{"formula": "Ga5PAs3Sb", "sg": "Imm2", "xc": "optB86b-vdW", "calculated band gap [eV]": 0.23}
{"formula": "PbSiP2", "sg": "#156", "xc": "DFT-LDA", "remark": "doubtful: the gap is so narrow that the bands may be crossed or inverted", "calculated band gap [eV]": 0.11}
{"formula": "Nb3TaAs2P2", "sg": "#8", "case": "biaxially strained by +2.25% in the (001) plane", "xc": "r²SCAN", "calculated band gap [eV]": 0.00}
{"formula": "L12 SnPd3", "case": "biaxially strained by -3% in the (001) plane", "xc": "vdW-DF-C09", "calculated band gap [eV]": 0.00}
{"formula": "W2S2SeTe", "sg": "#156", "case": "biaxially strained by -3% in the (0001) plane", "xc": "rev-vdW-DF2", "calculated band gap [eV]": 0.80}
{"formula": "GaIn7Se4S4", "sg": "#156", "case": "under biaxial strain of +3% in the (0001) plane, other dimensions fixed", "xc": "GW (G0W0 from r2SCAN)", "calculated band gap [eV]": 1.15}
{"formula": "Cs3SO4H", "sg": "#215", "case": "fixed Cs3SO4F cell", "xc": "MGGAC", "calculated band gap [eV]": 3.73}
{"formula": "NiPb3N2O", "sg": "#123", "xc": "revTPSS", "calculated band gap [eV]": 0.00}
{"formula": "Co2PtSc", "sg": "#123", "case": "AFM ↑↓↑↓", "xc": "HISS", "calculated band gap [eV]": 0.00}
{"formula": "hafnium monoxide", "sg": "#189", "xc": "r2SCAN+SOC", "calculated band gap [eV]": 0.00}
{"formula": "Al5CoRh2W2", "sg": "#1", "case": "Cm site ordering", "xc": "HSE", "calculated band gap [eV]": 0.00}
{"formula": "NiPd2Fe8Mn", "sg": "#25", "case": "ε_[001] = +1.2%, uniaxial", "xc": "r²SCAN", "calculated band gap [eV]": 0.00}